| formula | symmetry | case | functional | remark | result |
|---|---|---|---|---|---|
| ZnIr2Ga | Fm-3m, no. 225 | keeping the ZnCo2Ga lattice | MACE-MPA-0 (machine-learned potential) | without LO-TO splitting | highest Γ-point phonon frequency 295 cm^-1 |
| TiV2MoO6 | R3, no. 146 | - | hybrid DFT (HSE06) | doubtful: it includes the strain energy of another functional's geometry | formation energy from the elements -2.64 eV/atom |
| VIr2Zn | P4/mmm, no. 123 | +2% biaxial strain parallel to (001) | AM05 | - | density of electronic states g(E) within roughly 0.2 eV on either side of the Fermi level 0.772 states/eV per atom; mean carrier speed at the Fermi energy 4.748 10⁵ m/s; average in-plane stress (σxx + σyy)/2 (tensile > 0) 5.179 GPa |
| In6NP4As | R3, no. 146 | - | r2SCAN+D3(BJ)+SOC | - | formation energy from the elements -0.27 eV/atom |
| MnPd7 | Fm-3m | - | DFT (PBEsol) | not the ground state; doubtful: two programs disagree under PBEsol | net spin moment 0.70 Bohr magnetons per atom |
| Y6C3Se2S | C2/m, no. 12 | at 1.5 gigapascals | DFT (PBEsol) | - | V/N 18.9 Å3/atom |
| Ba4Co2Ag2CN | I4/mmm | - | hybrid DFT (HSE06) | - | computed band-gap energy 0.00 eV |
| V2Co3Al | P4/mmm, no. 123 | - | DFT (PBEsol) | - | bulk modulus 206 GPa |